DFT results

r²SCAN with HSE06 band edges predicts that a Mo-on-vanadium substitution in zircon-type LaVO4 (in the growth that favours it most) (remark: further charges may be stable) has a formation energy in the +1 charge state with the Fermi level at the valence band maximum of -3.47 eV and a formation energy in the 0 charge state with the Fermi level at the valence band maximum of 0.10 eV.

r2SCAN meta-GGA predicts that Ra2BiF8 [Imm2] has a formation energy from the elements of -3.26 eV/atom.

r2SCAN meta-GGA predicts that Cr4Mn [I4/m] has a shear modulus G of 61.0 GPa, a Young's modulus (Y) of 142 GPa, a bulk modulus of 69.7 GPa and an AU of 5.7.

r²SCAN with HSE06 band edges gives Y on Ba's site in Ba(NO3)Cl [Pnma] (in equilibrium with the phases into which the crystal would decompose) (remark: further charges may be stable) a formation energy in the +1 charge state with the Fermi level at the valence band maximum of 0.64 eV, a formation energy in the 0 charge state with the Fermi level at the valence band maximum of 4.46 eV and a formation energy in the -1 charge state with the Fermi level at the valence band maximum of 7.93 eV.

r²SCAN+U shifted to the HSE06 gap predicts that BaGeMoO5 [C2/c, no. 15] has a direct absorption coefficient at 589 nm of 13 per μm.

r²SCAN + SOC gives Y2Mg2Fe [I4/mmm] a magnetocrystalline anisotropy K of -0.89 MJ/m³ and a MAE of -0.67 meV per magnetic atom.

r²SCAN+U predicts that EuCu4As2 [R-3m, no. 166] has a Curie transition temperature of 38 K, a mean-field ordering temperature of 49 K, a θCW of 49 K and a bandwidth of the spin-wave dispersion of 4.6 meV.

r²SCAN with HSE06 band edges gives a F-on-O substitution in KNaLaNbO5 [P4/nmm, no. 129] (site 8j at 0.02 0.02 0.68, in the growth that favours it most) (remark: further charges may be stable) an E_form (EF at midgap) of -0.67 eV.